crystal	space group	case	functional	result
PtCoSi₂	-	thin film exposing the (010) face, roughly 12 angstroms thick, using the ordered phase's crystallographic axes, outermost platinum atoms replaced by palladium	DFT-r2SCAN	theoretical band gap 0.0 eV
CaIn2	P63/mmc	neutral Ca-on-In antisite, 36-atom cell	DFT-PBEsol	density of states within about 0.4 eV of the Fermi level 0.256 states/eV per atom